{"compound": "an O vacancy near the interface of amorphous La2O3 on amorphous SiO2", "system": "3.1 Å into the amorphous La2O3 from interface 1, total charge +1, reaction: H in the O vacancy → the vacancy + H on a nearby anion", "method": "r2SCAN + transition-state theory with a kT/h prefactor", "remark": "one path at one site in one model; a lower spin state wasn't relaxed; not checked against measurements", "base-10 logarithm of the zero-point-corrected forward rate in s⁻¹ at 125 °C": -20.2, "base-10 logarithm of the zero-point-corrected forward rate in s⁻¹ at 400 °C": -6.5}
{"compound": "wurtzite GaN with Mg on 8.33% of the cation sites and Si on 8.33% of the cation sites", "system": "(0001) film at 0% biaxial strain, one quasi-random Ga40Mg4Si4N48 cell", "method": "DFT-PBEsol", "remark": "not checked against measurements", "κ⊥ (static, perpendicular to c, fixed strain)": 10.17, "c-axis static dielectric constant, strain-clamped": 11.27}
{"compound": "beta-Si3N4", "space_group": "P63/m", "system": "C on N's site next to interstitial O, charge +2, C1 symmetry, local vibrational mode: the highest of 2, shared by the defect's O and C", "method": "DFT (r2SCAN)", "harmonic isotope shift ν(¹³C) − ν(¹²C) for substitution of the defect C atom [cm-1]": -29.7, "harmonic wavenumber shift Δν on substituting ¹⁸O for ¹⁶O at the defect's oxygen site [cm-1]": -17.1}
{"compound": "clean (0001) face of Al2O3 in the alpha phase", "system": "N atom (bonded to C and W) of intact adsorbed W(NtBu)2(NMe2)2, coverage 0.73 per nm²", "method": "r2SCAN ΔSCF on r2SCAN+rVV10 geometries", "remark": "its lab check passed, but had no case like this; less sure, as electrons probably drifted into a level that the hole pulls down", "N 1s core-level binding energy (CLBE, from the surface's pre-adsorption vacuum level, aligned to one measured peak) [eV]": 403.39}
{"compound": "wurtzite-type Al0.75Sc0.25N with gadolinium substituted on 8.33% of the cation sites", "system": "stress-free, one quasi-random Al32Sc12Gd4N48 cell, single domain", "method": "DFT (LDA)", "remark": "the same calculation in r2SCAN+rVV10 missed its lab check", "piezoelectric tensor component d33 [pm/V]": 22.8, "piezoelectric tensor component d31 [pm/V]": -8.7, "piezoelectric tensor component d15 [pm/V]": -3.7, "d33,f with in-plane substrate clamping, along c [pm/V]": 12.04}
{"compound": "NbP", "space_group": "I41md", "system": "slip by [100] on (010), between atomic planes 1.67 Å apart", "method": "RPBE on r2SCAN geometries", "remark": "not checked against measurements", "γ_usf with in-plane atomic positions held fixed and relaxation along the plane normal [mJ/m²]": 2336}
{"compound": "S-site Ge in free-standing 1T-SnS2 single layer", "method": "hybrid DFT (HSE06)", "remark": "the same atoms are lower as another defect; not checked against measurements", "formation energy when neutral (from diamond-structure Ge and α-S) [eV]": 3.00}
{"compound": "individual Cs atom on a free-standing 1H-TaS2 membrane with a single-atom Ta vacancy", "system": "where it lands", "method": "rev-vdW-DF2", "Bader charge of Cs [e]": 0.88, "μ_Cs (Hirshfeld) [μ_B]": 0.00, "net magnetic moment (spin) [μ_B]": 0, "closest Cs–S distance [Å]": 3.31}